At the r2SCAN ΔSCF on r2SCAN+rVV10 geometries level, a surface O atom (bonded to 2 Si, and to Hf of the adsorbate; 1.0 Å below the adsorbate-free surface's top heavy atom; one of 2 alike) beside intact adsorbed HfF4 on dried non-crystalline SiO2 with strained, surface-exposed Si and free OH at an areal density of 1.4 nm⁻² (surface concentration Γ = 0.69 nm⁻²) (remark: its lab check passed, but had no case like this; one small patch, and a learned potential made the glass; the surface is metastable, as it has a lower form; partly dissociated, with a bond stretched by over 18%; at best metastable, as a reacted form is lower) shows an O 1s core ionization energy (relative to the vacuum level of the surface with no adsorbate, calibrated using one experimental peak) of 537.88 eV, an O 1s binding energy shift relative to the substrate peak of -0.29 eV, an O 1s XPS shift due to initial-state effects, measured from the substrate's own peak of 0.05 eV and an O 1s core-level shift from the substrate line (final-state part only) of -0.34 eV.